{"compound": "Sc2Mg3Ge", "space_group": "Pm, monoclinic", "system": "in the Sc2Pb3Ge lattice", "method": "r2SCAN meta-GGA", "density of states N(E) averaged over approximately E_F ± 0.2 eV [states/eV per atom]": 0.520}
{"compound": "Mg2CdSnSe4", "space_group": "Fmmm, orthorhombic", "method": "GGA-PBEsol", "atomic volume [Å3/atom]": 22.5}
{"compound": "LaPt4Al2", "space_group": "I4/mmm", "method": "GGA-PBEsol", "formation energy [eV/atom]": -0.95}
{"compound": "RaAgSF", "space_group": "P4/nmm, tetragonal", "method": "HSE06 hybrid DFT", "theoretical bandgap energy [eV]": 2.28}
{"compound": "In5GaSb5As", "space_group": "P3m1, trigonal", "method": "GGA-PBEsol", "formation energy [eV/atom]": -0.08}
{"compound": "C5H3ClN2O2", "space_group": "P1, triclinic", "system": "pressure: 4 GPa", "method": "DD-r²SCANH+SOC", "theoretical bandgap energy [eV]": 4.54}
{"compound": "Ag2Al2S3Te", "space_group": "C2", "method": "N12-SX", "theoretical minimum direct band gap [eV]": 2.708}
{"compound": "BaNbS3", "space_group": "Pm-3m, cubic", "system": "+1% isotropic strain within the (001) plane", "method": "HSE06 hybrid DFT", "density of states N(E) averaged over approximately E_F ± 0.2 eV [states/eV per atom]": 0.233, "strain-induced change in total energy [meV per atom]": 2.774, "mean in-plane stress (negative in compression) [GPa]": 1.895}
{"compound": "ZrTiSe3Te", "space_group": "Cm, monoclinic", "system": "pressure: 4.5 GPa", "method": "r²SCAN+rVV10", "longest Se–X distance (X = first-shell neighbor) [Å]": 2.650, "volume strain ε_V [%]": -9.920}
{"compound": "C8H7SbSe2", "space_group": "P21", "method": "r²SCAN+D3(BJ)", "CBM effective mass [mₑ]": 0.62}
{"compound": "Ba2AsVN4", "space_group": "P4mm, tetragonal", "method": "GGA-PBEsol", "atomic volume [Å3/atom]": 15.5}
{"compound": "Ta4Ir5Sb5", "space_group": "I-4, tetragonal", "method": "MACE-MPA-0+D3(BJ) (machine-learned potential)", "lowest zone-center optical phonon frequency (negative if imaginary) [cm-1]": 60.79}
{"compound": "NiAgGa4", "space_group": "P4/mmm, tetragonal", "system": "ε_[001] = -3%, uniaxial", "method": "GGA-PBEsol", "remark": "doubtful", "strain-induced change in total energy [meV per atom]": 2.149}
{"compound": "SrPdP6", "space_group": "C2/m", "method": "sX-LDA", "CBM effective mass [mₑ]": 0.17}
{"compound": "KAlSe2O8", "space_group": "P-3m1, trigonal", "system": "pressure: 8 GPa", "method": "GLLB-SC", "CBM effective mass [mₑ]": 0.57}
{"compound": "TaCoRu", "space_group": "P6_3/mmc, hexagonal", "method": "HSE06 hybrid DFT", "lowest zone-center optical phonon frequency (negative if imaginary) [cm-1]": 96.88}